{"formula": "Nb6Mo5Al", "sg": "C2/m", "case": "Zr substituting for Nb (next to 2 Al, 6 Mo and 6 Nb), 1 in 12", "xc": "vdW-DF-cx", "density of states within about 0.4 eV of the Fermi level [states/eV per atom]": 0.685}
{"formula": "B20 PtAl", "sg": "P213", "case": "Mn substituting for Pt, 3.12% Mn", "xc": "AM05", "density of states within about 0.4 eV of the Fermi level [states/eV per atom]": 0.217, "spin polarisation near the Fermi level [%]": -21.18, "largest spin moment on one atom [μB]": 3.237}